Computed values

With DFT (r2SCAN), we obtain for La3Si2 in P4/mbm a DOS near E_F (about ±0.4 eV) of 0.928 states/eV per atom.